First-principles data

DFT (LDA) predicts that the (0001) facet of ScPt<sub>3</sub>Ga<sub>3</sub> (#148) (11.7 Å thick film) has an average DOS within approximately ±0.2 eV of the Fermi level of 0.290 states/eV per atom.

DFT (PBEsol) predicts that the (0001) facet of ZrZn<sub>3</sub> (#194) (10.8 Å thick film) has an average DOS within approximately ±0.2 eV of the Fermi level of 0.678 states/eV per atom.

hybrid DFT (HSE06) gives a (101) surface slab of LaPd<sub>4</sub>In<sub>2</sub> (thickness ≈ 9 Å, indices referred to the ordered cell) an average DOS within approximately ±0.2 eV of the Fermi level of 0.347 states/eV per atom.

BEEF-vdW gives the (010) facet of Sc<sub>6</sub>BiSe<sub>3</sub> (#11) (7.7 Å thick film) an average DOS within approximately ±0.2 eV of the Fermi level of 1.174 states/eV per atom.

DFT (r2SCAN) gives a (110) surface slab of Ir<sub>2</sub>Co<sub>2</sub>NiAl<sub>5</sub> (film thickness ca. 8 Å, Miller indices {101} in the underlying tetragonal lattice, Si substitution at the outermost Al positions) an average DOS within approximately ±0.2 eV of the Fermi level of 0.463 states/eV per atom.

r²SCAN+SOC predicts that the (100) surface of Zr2ZnAl (I4/mmm) (8.6 Å film) has an average DOS within approximately ±0.2 eV of the Fermi level of 0.908 states/eV per atom.

HISS predicts that the (100) facet of Ag<sub>8</sub>Al (#139) (8.5 Å thick film) has an average DOS within approximately ±0.2 eV of the Fermi level of 0.266 states/eV per atom.

LDA (VWN) predicts that an ultrathin sheet of TaPdTe<sub>2</sub> (#14) (number of layers: 1) has an average DOS within approximately ±0.2 eV of the Fermi level of 0.513 states/eV per atom.

DFT (r2SCAN) predicts that the (001) facet of Au<sub>3</sub>InGaSb (#11) (8.1 Å thick film) has an average DOS within approximately ±0.2 eV of the Fermi level of 0.325 states/eV per atom.

DFT (LDA) predicts that Fe<sub>4</sub>Co<sub>3</sub> (#139) has an average DOS within approximately ±0.2 eV of the Fermi level of 0.820 states/eV per atom, a spin polarisation in the vicinity of the Fermi level of -62.76 % and a largest atomic spin magnetic moment of 2.720 Bohr magnetons.

DFT (PBEsol) predicts that the (10-10) surface of Sr2RuGa3 (P63/mmc) (5.0 Å film) has an average DOS within approximately ±0.2 eV of the Fermi level of 0.781 states/eV per atom.

LDA (VWN) gives TaWMo<sub>2</sub> (#44) an average DOS within approximately ±0.2 eV of the Fermi level of 0.443 states/eV per atom and an avg. Fermi velocity v<sub>F</sub> of 7.396 10⁵ m/s.

DFT (r2SCAN) gives the (100) facet of ScRu<sub>2</sub>P<sub>2</sub> (#139) (7.9 Å thick film) an average DOS within approximately ±0.2 eV of the Fermi level of 0.489 states/eV per atom.

rMS-RPBEl predicts that the (110) facet of Rb<sub>2</sub>AcOsO<sub>6</sub> (#225) (12.3 Å thick film) has an average DOS within approximately ±0.2 eV of the Fermi level of 0.553 states/eV per atom.

DFT (r2SCAN) predicts that the (001) facet of Pt<sub>4</sub>Ag (#12) (6.0 Å thick film) has an average DOS within approximately ±0.2 eV of the Fermi level of 1.400 states/eV per atom.

r²SCAN+rVV10 predicts that the (100) facet of CoCuAl (#11) (15.4 Å thick film) has an average DOS within approximately ±0.2 eV of the Fermi level of 0.453 states/eV per atom, a spin polarisation in the vicinity of the Fermi level of -32.64 % and a largest atomic spin magnetic moment of 1.794 Bohr magnetons.

DFT (r2SCAN) gives the (101) facet of TiTa<sub>4</sub>Nb<sub>5</sub> (#123) (9.6 Å thick film) (remark: doubtful) an average DOS within approximately ±0.2 eV of the Fermi level of 1.140 states/eV per atom.

BEEF-vdW gives the (110) facet of MgRuRhSi (#216) (8.4 Å thick film) (remark: doubtful) an average DOS within approximately ±0.2 eV of the Fermi level of 0.582 states/eV per atom.

BEEF-vdW predicts that Sc<sub>4</sub>C<sub>2</sub>F<sub>3</sub> (#164) has an average DOS within approximately ±0.2 eV of the Fermi level of 0.324 states/eV per atom.

DFT (PBEsol) predicts that the (100) facet of CaPtCuGa<sub>2</sub> (#129) (6.4 Å thick film) (remark: doubtful) has an average DOS within approximately ±0.2 eV of the Fermi level of 0.386 states/eV per atom.

HISS gives SrAu<sub>3</sub> (#166) an average DOS within approximately ±0.2 eV of the Fermi level of 0.267 states/eV per atom and an avg. Fermi velocity v<sub>F</sub> of 10.30 10⁵ m/s.

DFT (r2SCAN) gives the (101) facet of Ti<sub>3</sub>Ni<sub>2</sub> (#123) (8.7 Å thick film) an average DOS within approximately ±0.2 eV of the Fermi level of 0.885 states/eV per atom, a spin polarisation in the vicinity of the Fermi level of 10.00 % and a largest atomic spin magnetic moment of 1.412 Bohr magnetons.

DFT (r2SCAN) predicts that delta-Pd<sub>2</sub>Al<sub>3</sub> (#164) has an average DOS within approximately ±0.2 eV of the Fermi level of 0.213 states/eV per atom.

DFT (PBEsol) predicts that the (010) surface of La2NiSn4 (Amm2) (4.5 Å film) has an average DOS within approximately ±0.2 eV of the Fermi level of 0.720 states/eV per atom.